DFT results

- rutile SnO2 (P42/mnm), vacancy of Sn, net spin 1 μB at charge -3 and 0 μB at charge -4: HISS (remark: an unsure charge correction; such values missed their lab check) lattice relaxation energy in charge state -3, starting from the relaxed structure of charge state -4 1.40 eV, S_HR in charge state -3, from the geometry of charge state -4 39, effective harmonic phonon energy of the q = -3 potential energy curve in the -3/-4 configuration coordinate diagram 31 meV, lattice relaxation energy in charge state -4, starting from the relaxed structure of charge state -3 1.47 eV, S_HR in charge state -4, from the geometry of charge state -3 38, effective harmonic phonon energy of the q = -4 potential energy curve in the -3/-4 configuration coordinate diagram 35 meV
- w-aluminum nitride, pair made of a Zn-on-Al substitution and an Al vacancy defect, net magnetization 3 μB (q = -1), 2 μB (q = -2): hybrid DFT (HSE06) (remark: the spin is unsure; the pair isn't bound at some charges; such values missed their lab check) lattice relaxation energy in charge state -1, starting from the relaxed structure of charge state -2 0.59 eV, S_HR in charge state -1, from the geometry of charge state -2 8.9, effective harmonic phonon energy of the q = -1 potential energy curve in the -1/-2 configuration coordinate diagram 55 meV, lattice relaxation energy in charge state -2, starting from the relaxed structure of charge state -1 0.62 eV, S_HR in charge state -2, from the geometry of charge state -1 8.8, effective harmonic phonon energy of the q = -2 potential energy curve in the -1/-2 configuration coordinate diagram 60 meV
- HZO (Pc, #7), pair made of an Al-on-Zr substitution and interstitial H, net magnetization 1 μB (q = +1), 0 μB (q = 0): DFT (r2SCAN) (remark: the same atoms are lower as another defect; one charge would lose its carrier to a band; from an extrapolated curve; such values missed their lab check) lattice relaxation energy in charge state +1, starting from the relaxed structure of charge state 0 1.04 eV, S_HR in charge state +1, from the geometry of charge state 0 38
- monoclinic zirconia (P2₁/c, #14), Ag-on-Zr substitution, net magnetization 1 μB (q = -2), 0 μB (q = -3): HISS (remark: such values missed their lab check) lattice relaxation energy in charge state -2, starting from the relaxed structure of charge state -3 1.24 eV, S_HR in charge state -2, from the geometry of charge state -3 48, effective harmonic phonon energy of the q = -2 potential energy curve in the -2/-3 configuration coordinate diagram 21 meV, lattice relaxation energy in charge state -3, starting from the relaxed structure of charge state -2 1.39 eV, S_HR in charge state -3, from the geometry of charge state -2 58, effective harmonic phonon energy of the q = -3 potential energy curve in the -2/-3 configuration coordinate diagram 21 meV
- bixbyite In2O3 (Ia-3), N on O's site, net spin 1 μB at charge 0 and 0 μB at charge -1: hybrid DFT (HSE06) (remark: such values missed their lab check) lattice relaxation energy in charge state 0, starting from the relaxed structure of charge state -1 0.92 eV, S_HR in charge state 0, from the geometry of charge state -1 27, effective harmonic phonon energy of the q = 0 potential energy curve in the 0/-1 configuration coordinate diagram 29 meV, lattice relaxation energy in charge state -1, starting from the relaxed structure of charge state 0 1.11 eV, S_HR in charge state -1, from the geometry of charge state 0 27, effective harmonic phonon energy of the q = -1 potential energy curve in the 0/-1 configuration coordinate diagram 37 meV
- 4H-SiC (P63mc), F on C's site next to a vacancy of C, on the hexagonal site of C and the quasi-cubic site of C, net spin 0 μB at charge +1 and 1 μB at charge 0, in a metastable form at charge 0: DD-r2SCAN (remark: it has rearranged away from the named sites; such values missed their lab check) lattice relaxation energy in charge state +1, starting from the relaxed structure of charge state 0 0.51 eV, S_HR in charge state +1, from the geometry of charge state 0 10, effective harmonic phonon energy of the q = +1 potential energy curve in the +1/0 configuration coordinate diagram 44 meV, lattice relaxation energy in charge state 0, starting from the relaxed structure of charge state +1 0.49 eV, S_HR in charge state 0, from the geometry of charge state +1 9.4, effective harmonic phonon energy of the q = 0 potential energy curve in the +1/0 configuration coordinate diagram 46 meV
- m-hafnium oxide, pair made of interstitial H and a native O interstitial, net magnetization 1 μB (q = +2), 0 μB (q = +1), metastable geometry for q = +1: hybrid DFT (HSE06) (remark: the pair isn't bound at some charges; one charge is only metastable; from an extrapolated curve; such values missed their lab check) lattice relaxation energy in charge state +2, starting from the relaxed structure of charge state +1 1.44 eV
- beta-gallium oxide (C2/m, #12), pair made of interstitial H and a native O interstitial, net magnetization 0 μB (q = +1), 1 μB (q = 0): DD-r2SCAN (remark: a lower electronic state was found; one charge is never the lowest (negative U); such values missed their lab check) lattice relaxation energy in charge state +1, starting from the relaxed structure of charge state 0 3.49 eV